{"compound": "first transition state in the aqueous cleavage of the Ge-Ge bond of Ge(GeH3)(OH)2-GeH3 (a cluster model of germanium) by HF2⁻", "system": "no further explicit waters, etchant at 1 mol/L, associative path; at this point: Ge-F forms", "method": "ωB97M-V/SMD//B3LYP-D4", "Ge-Ge Wiberg bond order (bond to the leaving group)": 0.93, "intrinsic atomic orbital charge on the central Ge [e]": 0.95, "intrinsic atomic orbital charge on the leaving Ge [e]": 0.26, "Ge-F Wiberg bond order (forming bond)": 0.13}
{"compound": "the third transition state in the aqueous oxidation of the Ge-Ge bond of Ge(OH)2F-GeH3 (a cluster model of germanium) by peracetic acid", "system": "3 further explicit waters, etchant at 1 mol/L, multistep oxidation; at this point: Ge-O forms, Ge-Ge breaks and O-O breaks", "method": "ωB97M-V/SMD//B3LYP-D4", "remark": "probably too high, as this functional overestimates saddles with a long O-O bond", "Ge-Ge Wiberg bond order (bond to the leaving group)": 0.63, "intrinsic atomic orbital charge on the central Ge [e]": 1.47, "intrinsic atomic orbital charge on the leaving Ge [e]": 0.25}
{"compound": "second transition state in the aqueous cleavage of the Ge-Ge bond of Ge(OH)2-Ge on an edge of a ten-atom cage cut from germanium and capped with H, as on a (100) face (a cluster model of germanium) by HF2⁻", "system": "3 further explicit waters, etchant at 1 mol/L, associative path; at this point: Ge-Ge breaks and H transfer", "method": "ωB97M-V/SMD//B3LYP-D4", "Ge-Ge Wiberg bond order (bond to the leaving group)": 0.07, "intrinsic atomic orbital charge on the central Ge [e]": 1.37, "intrinsic atomic orbital charge on the leaving Ge [e]": -0.40}
{"compound": "the first transition state in the aqueous oxidation of the Ge-Ge bond of GeH(OH)2-GeH3 (a cluster model of germanium) by H2O2 with HCl", "system": "3 further explicit waters, etchant at 1 mol/L, its parts already together, multistep oxidation; at this point: Ge-O forms and 2 H transfers", "method": "ωB97M-V/SMD//B3LYP-D4", "Ge-Ge Wiberg bond order (bond to the leaving group)": 0.94, "intrinsic atomic orbital charge on the central Ge [e]": 1.00, "intrinsic atomic orbital charge on the leaving Ge [e]": 0.28, "Ge-O Wiberg bond order (forming bond)": 0.46}